Calculated properties

We ran TPSS on Pt5Mg (P4/mmm) (remark: doubtful: it includes the strain energy of another functional's geometry) and found that its formation energy is -0.26 eV/atom.